vdW-DF-cx predicts that Hf substituting for V in a sheet of V2CdBr6 (1 in 10) (remark: doubtful) has a net spin magnetic moment per cell of 25 μB and a largest atomic spin magnetic moment of 2.788 μB. LDA predicts that Nb2Co3Sn intermetallic (space group P6_3/mmc, No. 194) has a theoretical energy band gap of 0.00 eV. AM05 gives GaB2P3 (space group Cm, No. 8) a theoretical max. energy gap near E_F of 0.269 eV and a theoretical energy gap between occupied and unoccupied states of 0.269 eV. r²SCAN+D3(BJ)-ATM gives P substituting for S in LaSF (space group P4/nmm) (1 in 8) a net spin magnetic moment per cell of 1 μB and a largest atomic spin magnetic moment of 0.623 μB. GGA-PBEsol gives a neutral germanium-on-rhodium antisite defect (site 1 of 3) in La2Rh4Ge3Si (space group P-4m2, No. 115) (40-atom cell, from the pure elements) a defect formation energy of 1.33 eV. LDA gives the (001) surface of Y2Zr2N3 (space group C2/m) (5.5 Å film) (remark: doubtful: it includes the strain energy of another functional's geometry) an E_surf of 2.04 J/m². r²SCAN predicts that V3Cr4 (space group R-3) has an a-axis lattice constant of 10.80 Å and a length of lattice vector c of 4.997 Å. r²SCAN predicts that gallium at the lead position (site 1 of 2) in lead hafnium tin oxide (Pb2HfSnO6) (space group R3, No. 146) (1 in 6) has an a-axis lattice constant of 5.797 Å, a length of lattice vector c of 14.27 Å, an average bond length at the dopant site (6 nearest neighbors) of 2.491 Å and a per-atom volume change ΔV/V_0 of -0.130 %. r²SCAN gives aluminum at the silicon position in rhodium silicide (Rh3Si) (space group I4/mcm, No. 140) (1 in 8) an a-axis lattice constant of 5.175 Å, a length of lattice vector c of 7.995 Å, an average bond length at the dopant site (8 nearest neighbors) of 2.549 Å and a per-atom volume change ΔV/V_0 of 0.383 %. r²SCAN gives In2AlNAs2 (space group P3m1, No. 156) a theoretical energy band gap of 0.00 eV. WC gives the (010) facet of α-Cu2V2O7 (5.1 Å film) (remark: not the ground state; doubtful: it includes the strain energy of another functional's geometry) an E_surf of 0.52 J/m². r²SCAN gives ZrRh3Zn2 intermetallic (space group P-3m1, No. 164) a volume of 14.7 Å³ per atom.